rock-salt MgO, titanium-sodium pair (TiMg–NaMg), charge -1, spin 1, about C2v symmetry, nucleus: O with 6 Mg at 2.08 to 2.13 Å, 4.72 Å from the atom with the most spin, mean of 4 alike by DD-PBE0 on HSE06 geometries → ¹⁷O A_iso -0.25 MHz, anisotropic ¹⁷O hyperfine coupling constant b (A∥ = a + 2b) -0.12 MHz, electric quadrupole interaction constant eQV_zz/h of O-17 0.23 MHz, site spin magnetisation (Voronoi-cell integration) 0.001 electrons
β-Ga₂O₃ [C2/m], sulfur-magnesium pair (SO–MgGa), charge 0, spin 1/2, on the O site with 3 Ga at a mean 1.91 Å and the Ga site with 6 O at a mean 2.00 Å, about C1 symmetry, nucleus: O with 3 Ga at 1.86 to 2.03 Å and 1 Mg at 2.14 Å, 2.98 Å from the atom with the most spin by r²SCAN on HSE06 geometries (remark: this charge is never the stable one; in a test radical the isotropic part was over 25% off the all-electron value) → ¹⁷O A_iso -8.99 MHz, anisotropic ¹⁷O hyperfine coupling constant b (A∥ = a + 2b) -3.73 MHz
hexagonal La₂O₃, lanthanum-site chromium (CrLa), charge -2, spin 5/2, about C1 symmetry, nucleus: O with 1 Cr at 2.03 Å and 3 La at 2.35 to 2.43 Å, 2.03 Å from the atom with the most spin, mean of 2 alike by DFT-HSE06 (remark: this charge is never the stable one; the ground state is unsure) → ¹⁷O A_iso 1.07 MHz, anisotropic ¹⁷O hyperfine coupling constant b (A∥ = a + 2b) 1.11 MHz, electric quadrupole interaction constant eQV_zz/h of O-17 -1.47 MHz, EFG asymmetry parameter η 0.88, site spin magnetisation (Voronoi-cell integration) 0.077 electrons, PAW-sphere s spin population of the atom -0.001 electrons
α-Al₂O₃ [R3̄c], nitrogen-hafnium pair (NO–HfAl), charge +1, spin 1/2, about C1 symmetry, nucleus: O with 3 Al at 1.85 to 2.02 Å and 1 Hf at 1.97 Å, 4.06 Å from the atom with the most spin by r²SCAN on HSE06 geometries (remark: in a test radical the isotropic part was over 25% off the all-electron value) → ¹⁷O A_iso -5.53 MHz, anisotropic ¹⁷O hyperfine coupling constant b (A∥ = a + 2b) -3.63 MHz
baddeleyite (ZrO₂), tantalum-gallium pair (TaZr–GaZr), charge +1, spin 1/2, about C1 symmetry, nucleus: O with 3 Zr at 2.04 to 2.19 Å, 2.74 Å from the atom with the most spin by PBEsol on HSE06 geometries (remark: a lower, rearranged state exists) → ¹⁷O A_iso -6.86 MHz, anisotropic ¹⁷O hyperfine coupling constant b (A∥ = a + 2b) -12.9 MHz, site spin magnetisation (Voronoi-cell integration) 0.083 electrons
hafnon (HfSiO₄), hafnium-site nickel (NiHf), charge -1, spin 3/2, about Cs symmetry, nucleus: O with 1 Si at 1.62 Å, 1 Hf at 2.10 Å and 1 Ni at 2.13 Å, 2.13 Å from the atom with the most spin, mean of 2 alike by r²SCAN on HSE06 geometries (remark: in a test radical the isotropic part was over 25% off the all-electron value) → ¹⁷O A_iso -20.3 MHz, anisotropic ¹⁷O hyperfine coupling constant b (A∥ = a + 2b) -10.1 MHz
rutile GeO₂, germanium-site iron (FeGe), charge -1, spin 5/2, about D2h symmetry, nucleus: O with 2 Ge at 1.84 to 1.85 Å and 1 Fe at 1.96 Å, 1.96 Å from the atom with the most spin, mean of 4 alike by DFT-HSE06 → ¹⁷O A_iso -13.3 MHz, anisotropic ¹⁷O hyperfine coupling constant b (A∥ = a + 2b) -2.54 MHz, site spin magnetisation (Voronoi-cell integration) 0.108 electrons, PAW-sphere s spin population of the atom 0.008 electrons, atomic p spin population ρp (PAW sphere) 0.083 electrons
quartz (SiO₂) [P3₂21], vacancy-sulfur pair (VSi–SO), charge +1, spin 1/2, about C1 symmetry, nucleus: O with 2 Si at 1.61 to 1.62 Å, 3.5 Å from the atom with the most spin by PBEsol on HSE06 geometries (remark: this charge is never the stable one) → ¹⁷O A_iso -8.35 MHz, anisotropic ¹⁷O hyperfine coupling constant b (A∥ = a + 2b) -0.92 MHz, electric quadrupole interaction constant eQV_zz/h of O-17 -5.17 MHz, site spin magnetisation (Voronoi-cell integration) 0.015 electrons